First-principles data

| Compound | System | Theory | Remark | Result |
|---|---|---|---|---|
| the reaction Mo(C6H6)(CO)3* → Mo(CO)3* + C6H6* on Mo(110) precovered with 11.4 O per nm² | 1.75 nm² cell | harmonic transition-state theory on optB88-vdW//rev-vdW-DF2 | the same calculation in rev-vdW-DF2 missed its lab check on clean surfaces' barriers; the layer rearranges into a higher form than its reference, and a lower one may exist; the layer has a lower arrangement that the search missed; the surface itself rearranges; only an estimate, as no saddle converged | lg(k_fwd/s⁻¹) at 200 °C -11.1; lg(k_fwd/s⁻¹) at 300 °C -6.9; lg(k_fwd/s⁻¹) at 400 °C -3.8; log10(k_rev/s⁻¹) at 300 °C, per site at unit coverages -8.1 |
| *SiH4 → *SiH3 + *H on Ru(0001) predosed with oxygen to 7.9 atoms nm⁻² | lateral cell area: 1.02 nm² | harmonic transition-state theory on optB88-vdW//rev-vdW-DF2 | the same calculation in rev-vdW-DF2 missed its lab check on clean surfaces' barriers; it may split as it lands | lg(k_fwd/s⁻¹) at 200 °C 13.0; lg(k_fwd/s⁻¹) at 300 °C 13.1; lg(k_fwd/s⁻¹) at 400 °C 13.1 |
| SiC_ad → Cad + Si_ad on the (111) surface of Ir | - | harmonic transition-state theory on r2SCAN+rVV10//rev-vdW-DF2 | the same calculation in rev-vdW-DF2 missed its lab check on barriers | lg(k_fwd/s⁻¹) at 200 °C 10.0; lg(k_fwd/s⁻¹) at 300 °C 10.4; lg(k_fwd/s⁻¹) at 400 °C 10.7; log10(k_rev/s⁻¹) at 300 °C, per site at unit coverages 4.7 |